ZrVCo in Imma / WC (remark: doubtful: it includes the strain energy of another functional's geometry) / mixing energy relative to V$_{2}$Co and Zr$_{2}$Co in the I4/mcm structure -69.15 meV atom⁻¹